Computed values

Task: estimate the B3LYP-D4/C-PCM result for Si–O bond hydrolysis of the low-k SiCOH model cluster Si(CH3)(OH)2-OSi(OH)3 in liquid water (3 further explicit waters, in pure water, associative path) (remark: this method missed its lab check).
Answer: free energy difference at 25 °C between the two points that fix the ωB97M-V barrier (upper minus lower) 98.6 kJ/mol

Task: estimate the r²SCAN result for Mg diffusion by exchange with a vacancy in tetragonal TiAl3 (space group I4/mmm) (on Al's site, paired with a vacancy of Al) (remark: not checked against measurements; an upper bound; activation energies built on it missed their lab check).
Answer: migration barrier within the (001) plane 1.40 eV, upper limit on the migration energy for diffusion in all three dimensions 1.88 eV and highest saddle-point energy for solute jumps, relative to the most stable solute–vacancy pair 1.07 eV

Q: What does r²SCAN+rVV10 give for O-deficient, Sc-doped monoclinic ZrO2 (P21/c), 6.25% of cation sites holding Sc and 1.56% of O sites empty for charge neutrality (clamped to the polar phase's (001) plane at -3% biaxial strain, in its own lowest orientation, one quasi-random Zr30Sc2O63 cell)?
A: The density is 5.923 g/cm3 and the effective polar vibrational mode frequency is 375 cm^-1.

Q: What does PBE0-D3(BJ) give for the gas-phase reaction Ga(NEtMe) → GaH + MeN=CHMe?
A: The absolute wavenumber of the transition state's imaginary normal mode is 258 cm^-1, the internuclear distance of the partially broken C-H bond in the activated complex is 1.972 Å, the internuclear distance of the partially broken Ga-N bond in the activated complex is 2.219 Å and the Ga···H separation in the TS structure for the nascent bond is 1.730 Å.

Q: What does r²SCAN+rVV10 on rev-vdW-DF2 geometries give for an ordered monolayer of the sulfonic acid C10H5F17O3S (R-SO3H → RSO3* + H*, R = 1H,1H,2H,2H-perfluorodecyl, H* on a surface anion) on bare Cu2O(111) surface (2.15 molecules per nm², 2 per cell) (remark: not checked against measurements; a non-stoichiometric surface may be more stable; includes a rearrangement of the surface)?
A: The ΔE_rxn per molecule (vs uncoated surface + gas, negative if favourable) is -3.07 eV.

Q: What does PBE0-D3(BJ) on r²SCAN+rVV10 geometries give for one CH4 molecule in porous organosilicate glass (SiCOH) with two methyl groups to three Si (modelled as Si27C18O45H54) (at one cell's lowest site, centred 2.82 Å from the nearest atom of the undisturbed glass, closest contact H to H 2.53 Å) (remark: not checked against measurements; the glass is a bond-switching model)?
A: The ΔE_sol (free gas → dissolved state, negative if exothermic) is -0.27 eV.

Task: estimate the r²SCAN-D4/SMD//B3LYP-D4 result for the aqueous cleavage of the Si-N bond of Si(NH2)2F-NH2 (a cluster model of silicon nitride) by HF with H3O⁺ (3 further explicit waters, etchant at 1 mol/L, its parts already together, associative path) (remark: this method missed its lab check; a lower path may exist; ωB97M-V's Si-N barriers are far below those from measured etch rates).
Answer: Gibbs free energy barrier at 25 °C (largest rise from the reactants or any preceding minimum) 52.6 kJ/mol and log₁₀(k_TST/s⁻¹) per bond (25 °C, [preassociated etchant] = 1 M) 3.6

Task: estimate the r²SCAN+rVV10 result for the reaction HfCp(OMe)3 → Hf(C5H5)(OMe)2* + OMe* (HfCp(OMe)3 = (cyclopentadienyl)trimethoxohafnium) at a full inhibitor layer of (dimethylamino)trimethylsilane (bound by SiMe3(NMe2) → SiC5H14N* + ½ H2; 2.0 per nm²) on bare W(110) (1.48 nm² cell) (remark: not checked against measurements; a product has no bond to the surface, and might desorb; the inhibitors move aside, over an unknown barrier).
Answer: reaction energy from the separated reactants to the adsorbed products 0.68 eV